Simulation summary

- (-111)-oriented monoclinic HfO<sub>2</sub> after surface hydroxylation (2.3 × 10¹⁴ terminal and 2.3 × 10¹⁴ bridging OH groups/cm²), O atom (in H2O2Zr; bonded to H and Zr, and to Hf of the surface) of the adsorbed product of the step O-H* + O-Zr(OH)3* → (O)2Zr(OH)2* + H2O (earlier: ZrCl4 binds at O-H and loses Cl as HCl, then H2O replaces the grafted group's Cl with OH, releasing HCl (three times)), coverage 0.76 per nm²: r2SCAN+rVV10 (remark: the product may have lower forms) O–H bond length 0.97 Å, O–Zr bond length 2.08 Å, adsorbate–substrate bond distance d(O–Hf) 2.27 Å, Δz above the uppermost heavy atom of the adsorbate-free surface 0.6 Å